DFT results

clean (100) surface of silicon with p(2×2) ordering of buckled dimers, As atom (in AsH2; bonded to 2 H, and to Si of the surface) of reacted AsH3 (split into AsH2 (on Si) and H (on Si)), coverage 0.85 per nm²
functional: PBEsol ΔSCF on r²SCAN+rVV10 geometries
remark: not checked against measurements; other products may be lower
As 3d5/2 binding energy shift relative to As bonded to 3 H in gas-phase AsH3: -2.53 eV

α-cristobalite SiO2(101) with 4.9 single silanols per nm², reaction O-Hf(OMe)3* + H2O → O-Hf(OH)(OMe)2* + MeOH (co-reactant's ligand exchange; following O-H* + Hf(OMe)4 → O-Hf(OMe)3* + MeOH; the grafted Hf is bonded to one O and one OH of the surface), 1.63 nm² cell
functional: RPBE//r²SCAN+rVV10
remark: not checked against measurements
adsorption energy before reaction (negative if bound): -0.36 eV
ΔE_rxn from the separated reactants to the separated products: -0.08 eV
E(adsorbed products) − E(separated reactants), before desorption: -0.21 eV
ΔE_des of the gaseous product: 0.13 eV

neutral Ti atom interacting with a neutral Co atom in vacuum, lowest electronic state found, head-on collision, by centre-of-mass energy
functional: scalar-relativistic MP2
remark: not checked against measurements
distance of closest approach at 100 eV: 0.879 Å
distance of closest approach at 300 eV: 0.690 Å
distance of closest approach at 1000 eV: 0.509 Å
distance of closest approach at 3000 eV: 0.3449 Å

HCN* → CH* + N* on Ru(0001) with 5.9 × 10¹⁴ N atoms/cm² present beforehand, 1.02 nm² cell
functional: r²SCAN+rVV10//rev-vdW-DF2
remark: not checked against measurements
reaction energy for separately adsorbed reactants and products: -0.33 eV

decomposition of surface-bound WOCl to surface-bound WO and chlorine adatom on W(110)
functional: harmonic transition-state theory on r²SCAN+rVV10//rev-vdW-DF2
remark: the same calculation in rev-vdW-DF2 missed its lab check on barriers
decadic logarithm of the forward rate coefficient in s⁻¹ at 200 °C: 4.4
decadic logarithm of the forward rate coefficient in s⁻¹ at 300 °C: 5.9
decadic logarithm of the forward rate coefficient in s⁻¹ at 400 °C: 6.9
log10 of the backward rate constant in site⁻¹ s⁻¹ at 300 °C and unit coverages: 10.9

neutral P atom interacting with a neutral Zn atom in vacuum, lowest electronic state found, classical scattering by the repulsive part of the potential, by centre-of-mass energy
functional: scalar-relativistic r²SCAN
remark: not checked against measurements
momentum-transfer cross section at 100 eV: 3.02 Å²
momentum-transfer cross section at 300 eV: 1.79 Å²
momentum-transfer cross section at 1000 eV: 0.931 Å²
momentum-transfer cross section at 3000 eV: 0.435 Å²

amorphous TiO2 surface bearing 4.1 OH groups per nm², reaction [C2H3O2]* + TiCl4 → Cl* + [C2H3O2]TiCl3* at a full inhibitor layer of acetic acid (bound by AcOH + OH* → C2H3O2* + H2O; 4.1 per nm²), less one molecule per cell,, 1.46 nm² cell, gas at 10 Pa
functional: transition-state theory on HSE06-D3(BJ)//r²SCAN+rVV10
remark: not checked against measurements; one patch of a glass that a learned potential made; the product can fall back, so it assumes a further step that takes 1 s; with estimated vibrations
log10 of the site-normalized net reaction rate in s⁻¹ at 150 °C, with competing channels neglected: -4.0
log10 of the site-normalized net reaction rate in s⁻¹ at 250 °C, with competing channels neglected: -5.7
log10 of the site-normalized net reaction rate in s⁻¹ at 350 °C, with competing channels neglected: -7.0

gaseous HONO, name: nitrous acid
functional: CCSD(T)//ωB97X-D3(BJ)
vertical ionization potential: 11.59 eV
adiabatic IE: 10.89 eV
adiabatic EA: 0.32 eV

neutral Al atom interacting with a neutral Ca atom in vacuum, lowest electronic state found, relative to the separate atoms
functional: scalar-relativistic LDA
remark: not checked against measurements
interaction energy at a separation of 1.6 Å: 7.948 eV
interaction energy at a separation of 1.8 Å: 4.109 eV
interaction energy at a separation of 2 Å: 1.755 eV
interaction energy at a separation of 2.2 Å: 0.372 eV
interaction energy at a separation of 2.4 Å: -0.349 eV
interaction energy at a separation of 2.6 Å: -0.634 eV

nitrogen substituting for oxygen in amorphous InGaZnO4 generated with a cooling rate of 270 K/ps, at an O site originally bonded to Zn at 2.00 Å, Zn at 2.00 Å, In at 2.09 Å, Ga at 2.26 Å, Fermi level at the conduction band minimum, against ½N2 and ½O2
functional: DD-PBE0
remark: a learned potential made the glass; not checked against measurements, and a related check on crystals missed; a single hole may be bound too weakly; one site in one model
energy of formation for charge state 0: 4.31 eV

w-AlN, chlorine substituting for nitrogen, in its lowest form at each charge
functional: hybrid DFT (HSE06)
remark: not checked against measurements
change in charged-state formation energy at E_F = VBM, q = +2, hydrostatic ΔV/V = -1.5%: 236 meV
change in charged-state formation energy at E_F = VBM, q = +2, hydrostatic ΔV/V = +1.5%: -231 meV
E_form(ε_biax = -2%) − E_form(ε_biax = 0), (001) plane, q = +2, E_F = E_V: 170 meV
E_form(ε_biax = +2%) − E_form(ε_biax = 0), (001) plane, q = +2, E_F = E_V: -157 meV
ΔE_form (-1% strain, uniaxial stress ∥ [100], q = +2, E_F at VBM, most stable orientation): 20 meV
ΔE_form (+1% strain, uniaxial stress ∥ [100], q = +2, E_F at VBM, most stable orientation): -25 meV

surface reaction between Al(CH3)3Br* and MoO2Br* giving Al(CH3)2Br* and MoO2(CH3)Br* on molybdenum (111)
functional: harmonic transition-state theory on RPBE//rev-vdW-DF2
remark: close to its periodic image, so may depend on the cell's size; only an estimate, as no saddle converged; further bonds break past the saddle
log10 of the forward rate constant in s⁻¹ at 200 °C, per site at unit coverages: 4.6
log10 of the forward rate constant in s⁻¹ at 300 °C, per site at unit coverages: 5.9
log10 of the forward rate constant in s⁻¹ at 400 °C, per site at unit coverages: 6.9
log10 of the backward rate constant in site⁻¹ s⁻¹ at 300 °C and unit coverages: -2.4

W(110)/a-HfO2/W(110) stack with 6.2 additional O atoms per nm², interface 2
functional: DFT-PBEsol
remark: one small model of the interface; the same calculation in HSE06 failed its lab check
electron barrier height Φ_B,n at the electrode/oxide interface: 0.79 eV

bare TiN(100), reaction [C4H9O3P]H* + RuCp2 → [C4H9O3P]Ru(C5H5)* + CpH (RuCp2 = bis(cyclopentadienyl)ruthenium) at a full inhibitor layer of butylphosphonic acid (bound by BuPO3H2 → PC4H10O3* + ½ H2; 5.6 per nm²), less one molecule per cell,, 1.78 nm² cell
functional: r²SCAN+rVV10
Bader partial charge on the reacting O atom in the transition-state structure: -1.48 e
Bader partial charge on the reacting H atom in the transition-state structure: 0.40 e
Bader partial charge on the reacting Ru atom in the transition-state structure: 0.70 e
Bader partial charge on the reacting C atom in the transition-state structure: -0.24 e

bare copper(111), reaction [C4H9O3P]H* + RuO4 → [C4H9O3P]RuO3(OH)* at a full inhibitor layer of butylphosphonic acid (bound by BuPO3H2 → PC4H10O3* + ½ H2; 5.4 per nm²), less one molecule per cell,, 1.48 nm² cell, gas at 10 Pa
functional: transition-state theory on rev-vdW-DF2//r²SCAN+rVV10
remark: not checked against measurements; from a constrained structure, not a true saddle; its electronic state is in doubt; the rate leaves out the wait in a deeper state, so may be far too fast; the reference layer relaxed to a lower form; the top may be a constrained point on the way into the layer; with estimated vibrations
log10 of the backward rate constant (s⁻¹) at 250 °C: 0.1
log10 of the reaction probability per impingement at T = 250 °C: -7.3

WO2Cl2 + CO → WOCl2 + CO2 (O transfer, gas phase)
functional: ωB97M-V//ωB97X-D3(BJ)
remark: this method missed its lab check on transition metals' reaction enthalpies; strong spin-orbit coupling is left out
ΔH_rxn at 298 K: 118.6 kJ mol⁻¹
Δ_rG(100 °C, 1 bar): 113.2 kJ mol⁻¹
Δ_rG(200 °C, 1 bar): 112.1 kJ mol⁻¹
Δ_rG(300 °C, 1 bar): 111.2 kJ mol⁻¹
Δ_rG(400 °C, 1 bar): 110.4 kJ mol⁻¹

SiO adsorption on Ni-terminated δ-Ni2Si(100), axes ordered b < a < c
functional: RPBE//rev-vdW-DF2
remark: the same calculation in rev-vdW-DF2 missed its lab check on binding energies
harmonic Gibbs free energy of adsorption at 10 Pa and 200 °C: -0.60 eV
harmonic Gibbs free energy of adsorption at 10 Pa and 300 °C: -0.35 eV
harmonic Gibbs free energy of adsorption at 10 Pa and 400 °C: -0.11 eV

gas-phase dissociative ionization e⁻ + Mo(cod)(CO) → Mo(cod)⁺ + CO + 2 e⁻, cod: 1,5-cyclooctadiene
functional: PBE0-D3(BJ)//ωB97X-D3(BJ)
remark: not checked against measurements; a ground state's spin is unsure
thermochemical threshold at 0 K: 7.76 eV

neutral Rh atom interacting with a neutral Ta atom in vacuum, lowest electronic state found, relative to the separate atoms
functional: scalar-relativistic CCSD(T)
remark: not checked against measurements
interaction energy at a separation of 0.4 Å: 7439.0 eV
interaction energy at a separation of 0.45 Å: 5164.1 eV
interaction energy at a separation of 0.5 Å: 3625.2 eV
interaction energy at a separation of 0.6 Å: 1926.6 eV
interaction energy at a separation of 0.7 Å: 1093.3 eV
interaction energy at a separation of 0.9 Å: 369.4 eV

amorphous Si3N4 with 4.3 NH2 and 4.3 NH per 100 Å² of surface, reaction [C2H3O2]* + HfCpCl3 → Cl* + [C2H3O2]Hf(C5H5)Cl2 (HfCpCl3 = trichloro(cyclopentadienyl)hafnium) at a full inhibitor layer of acetic acid (bound by AcOH + NH2* → C2H3O2* + NH3; 4.3 per nm²), 1.16 nm² cell, gas at 10 Pa
functional: transition-state theory on r²SCAN+rVV10
remark: not checked against measurements; from a constrained structure, not a true saddle; its edge-sharing tetrahedra may be unusually reactive; one patch of a glass that a learned potential made; the slab has a lower form; the true top may be higher; with estimated vibrations
log10 of the site-normalized net reaction rate in s⁻¹ at 150 °C, with competing channels neglected: -8.9
log10 of the site-normalized net reaction rate in s⁻¹ at 250 °C, with competing channels neglected: -7.9
log10 of the site-normalized net reaction rate in s⁻¹ at 350 °C, with competing channels neglected: -7.2

ionizing collision of an electron with a free GeHFCl molecule producing GeHCl + F⁺ + 2e
functional: CCSD(T)//ωB97X-D3(BJ)
remark: not checked against measurements
thermochemical threshold at 0 K: 21.13 eV

In-Zn-O in the amorphous phase (In:Zn at. ratio 1:3), Zn atom (bonded to 4 O; to 5 O without the defect; 2.59 Å from the defect) at an O vacancy (charge 0; the missing O was bonded to 2 In and 2 Zn; nearest metals Zn at 1.5 Å, In at 1.9 Å, In at 2.4 Å, Zn at 2.6 Å and Zn at 3.0 Å)
functional: LAK on r²SCAN geometries
remark: such values missed their lab check; a learned potential made the glass; it may ionize in a larger cell; includes a lasting rearrangement of the glass
⁶⁷Zn C_Q: 22.2 MHz

wurtzite-structure AlN containing 16.7 at.% magnesium and 16.7 at.% hafnium relative to total cations, (0001) film at 0% biaxial strain, one quasi-random Al32Mg8Hf8N48 cell
functional: DFT (r2SCAN)
remark: not checked against measurements
lattice parameter a: 3.239 Å
c-axis length: 5.046 Å

Ge3≡Ge• dangling bond near the GeO2/Ge(001) interface, 0.9 Å into the Ge from interface 1, total charge 0, reaction: Ge-H + H2O → Ge-OH + H2
functional: DFT (r2SCAN)
remark: one path at one site in one model; not checked against measurements
relative energy of the initial configuration (zero: neutral passivated defect alone + gaseous H2O): -0.17 eV
energy of the transition state with respect to a lone neutral passivated site and a free H2O molecule: 1.59 eV